Simulation summary

tetragonal BaPt$_{2}$Al$_{2}$ (P4/nmm) / r2SCAN+rVV10, for the best-conducting or the mean polarisation (remark: above a zero of ε1 at 3.12 eV that is too damped to count) / energy of the first plasmon for the polarisation of highest conductivity or averaged over polarisations: 12.26 eV
CaIn7Sn (P3m1) / r2SCAN, for the best-conducting or the mean polarisation / energy of the first plasmon for the polarisation of highest conductivity or averaged over polarisations: 11.51 eV
trigonal ScI$_{2}$ (scandium diiodide) (P-3m1) / r2SCAN+rVV10, for the best-conducting or the mean polarisation / energy of the first plasmon for the polarisation of highest conductivity or averaged over polarisations: 1.63 eV
rhombohedral YZrSe$_{2}$ (R-3m), wavelength: 633, thickness: 10 / PBEsol, for the best-conducting or the mean polarisation / energy of the first plasmon for the polarisation of highest conductivity or averaged over polarisations: 18.17 eV
tetragonal CaMgPt$_{2}$ (P4/mmm) / r2SCAN, for the best-conducting or the mean polarisation / energy of the first plasmon for the polarisation of highest conductivity or averaged over polarisations: 8.24 eV
SnTe (Pm-3m) / r2SCAN+rVV10, for the best-conducting or the mean polarisation / energy of the first plasmon for the polarisation of highest conductivity or averaged over polarisations: 15.55 eV
cubic ordered Sr$_{0.25}$Ca$_{0.75}$Bi (Pm-3m) / r2SCAN, for the best-conducting or the mean polarisation / energy of the first plasmon for the polarisation of highest conductivity or averaged over polarisations: 2.18 eV
hexagonal RbNi$_{3}$Se$_{4}$ (P6/mmm) / r2SCAN, for the best-conducting or the mean polarisation / energy of the first plasmon for the polarisation of highest conductivity or averaged over polarisations: 0.75 eV
orthorhombic CaMoO$_{3}$ (Pnma) / r2SCAN, for the best-conducting or the mean polarisation / energy of the first plasmon for the polarisation of highest conductivity or averaged over polarisations: 2.32 eV
TaNbS (P4/nmm) / r2SCAN, for the best-conducting or the mean polarisation / energy of the first plasmon for the polarisation of highest conductivity or averaged over polarisations: 22.14 eV
orthorhombic Dy$_{5}$ZrS$_{8}$ (Immm), wavelength: 555, thickness: 200 / PBEsol, for the best-conducting or the mean polarisation / energy of the first plasmon for the polarisation of highest conductivity or averaged over polarisations: 1.64 eV
orthorhombic MgAuIn (Pnma) / r2SCAN, for the best-conducting or the mean polarisation / energy of the first plasmon for the polarisation of highest conductivity or averaged over polarisations: 11.34 eV
NbPt2 (Immm), wavelength: 633, thickness: 10 / r2SCAN, for the best-conducting or the mean polarisation / energy of the first plasmon for the polarisation of highest conductivity or averaged over polarisations: 12.64 eV
Pd2GaSb (Pmn21), wavelength: 633, thickness: 10 / r2SCAN, for the best-conducting or the mean polarisation / energy of the first plasmon for the polarisation of highest conductivity or averaged over polarisations: 17.06 eV
tetragonal CaPdPtGe$_{2}$ (I-4m2) / r2SCAN, for the best-conducting or the mean polarisation (remark: above a zero of ε1 at 2.51 eV that is too damped to count) / energy of the first plasmon for the polarisation of highest conductivity or averaged over polarisations: 15.09 eV
tetragonal Ca$_{3}$Ni$_{2}$ (I4/mmm), wavelength: 633, thickness: 10 / r2SCAN, for the best-conducting or the mean polarisation / energy of the first plasmon for the polarisation of highest conductivity or averaged over polarisations: 9.38 eV